DFT results

At the HISS+SOC level, the (010) surface of Te in P212121 (12.7 Å film) shows a valence band maximum below the vacuum level of 4.90 eV. In experiments on Te (P3121), the ionisation energy is 4.9 eV (photoemission threshold).

At the MS2 level, the (10-10) facet of trigonal BaMg2FeH8 in No. 164 (7.8 Å thick layer) shows a valence band maximum below the vacuum level of 4.19 eV.

According to HISS, the (010) facet of orthorhombic Na2AuCoO4 in No. 38 (7.2 Å thick layer) (remark: not the ground state) has a valence band maximum below the vacuum level of 6.29 eV.

At the TASK level, a two-dimensional crystal of monoclinic RhGaSe3 in No. 11 (2-layer) shows a valence band maximum below the vacuum level of 5.66 eV.

At the r²SCAN level, the (11-20) facet of trigonal CaSn2Te3 in No. 164 (8.9 Å thick layer) shows a valence band maximum below the vacuum level of 4.63 eV.

According to SCAN+rVV10, the (10-10) facet of rhombohedral InSbTe2 in No. 166 (7.7 Å thick layer) has a valence band maximum below the vacuum level of 4.57 eV.

At the HSE level, the (110) facet of monoclinic Ba2Sn3O8 in No. 12 (17.1 Å thick layer) shows a valence band maximum below the vacuum level of 5.87 eV.

According to mTASK, a two-dimensional crystal of monoclinic niobium oxide dibromide (NbOBr2) in No. 5 (2-layer) has a valence band maximum below the vacuum level of 5.89 eV.

According to LDA+U, a two-dimensional crystal of orthorhombic vanadyl difluoride (VOF2) in No. 44 (3-layer) has a valence band maximum below the vacuum level of 7.86 eV.

According to HISS+SOC, the (10-10) facet of trigonal KRhSe2 in No. 164 (6.6 Å thick layer) has a valence band maximum below the vacuum level of 5.11 eV.

At the MS-B86bl level, the (010) surface of Pb2CdSe2Te in Immm (9.1 Å film) shows a valence band maximum below the vacuum level of 4.24 eV.

According to WC, the (100) surface of CsAsF4 in C2 (11.4 Å film) has a valence band maximum below the vacuum level of 6.87 eV.

According to r²SCAN, the (010) facet of orthorhombic HfSiC2 in No. 26 (6.2 Å thick layer) has a valence band maximum below the vacuum level of 3.99 eV.

At the GGA-PBEsol level, the (010) facet of monoclinic scandium niobate (ScNbO4) in No. 15 (10.5 Å thick layer) (remark: doubtful: the cells may differ in a second way, such as a distortion that only some of them made, so their differences needn't come from the stated change) shows a valence band maximum below the vacuum level of 6.65 eV.

According to LDA+U, the (001) surface of K2UO4 in I4/mmm (19.8 Å film) has a valence band maximum below the vacuum level of 4.22 eV.

At the DFT-LDA level, a two-dimensional crystal of orthorhombic scandium oxychloride (ScOCl) in No. 59 (1-layer-thick film) shows a valence band maximum below the vacuum level of 8.48 eV.

According to HSE, the (11-20) facet of rhombohedral Sr2ScBiO6 in No. 148 (11.6 Å thick layer) has a valence band maximum below the vacuum level of 6.89 eV.

According to HISS, the (001) facet of orthorhombic AcBr2I in No. 63 (9.5 Å thick layer) has a valence band maximum below the vacuum level of 7.76 eV.

At the HLE16 level, the (110) facet of monoclinic Ag2MnCr2S6 in No. 12 (10.1 Å thick layer) shows a valence band maximum below the vacuum level of 6.54 eV.

According to r²SCAN, a neutral Cr-on-In antisite in a sheet of InCrS3 (20-atom cell) (remark: doubtful) has a valence band maximum below the vacuum level of 6.45 eV.

At the r²SCAN level, the (100) facet of orthorhombic ordered GaP0.2Sb0.8 in No. 44 (8.5 Å thick layer) shows a valence band maximum below the vacuum level of 4.90 eV.

At the DFT-LDA level, the (100) facet of tetragonal BaAgBi in No. 129 (5.0 Å thick layer) shows a valence band maximum below the vacuum level of 2.63 eV.

According to r²SCAN, the (311) facet of diamond cubic silicon (hydrogen-terminated film, 13.1 Å thick) has a valence band maximum below the vacuum level of 4.99 eV.

According to r²SCAN, the (11-20) facet of rhombohedral BaSrBiAt in No. 160 (7.5 Å thick layer) has a valence band maximum below the vacuum level of 3.34 eV.